Ni$_{11}$Ta$_{12}$B$_{10}$ (space group P$\bar{6}$m2) by revTPSS -> magnetic moment per atom 0.0 μ_B/atom
rhombohedral BaTiO$_{3}$(11$\bar{2}$0) deposited on cubic SrTiO$_{3}$(110) by r2SCAN+rVV10 -> ideal work of separation 2.99 J m⁻², d$_{min}$ (film–substrate) 2.00 Å, interfacial dipole energy -0.139 eV
cubic TiN(100) contact on trigonal CaMg$_{2}$N$_{2}$(0001) by r2SCAN+rVV10 with HSE06 band edges (remark: this method failed a lab check: a barrier's change between two metals on one substrate) -> electron barrier height 1.28 eV, hole barrier height 2.03 eV
Fe$_{4}$Ti$_{3}$HfSb$_{4}$ (space group P$\bar{4}$3m) by r²SCAN -> volume 18 Å³/atom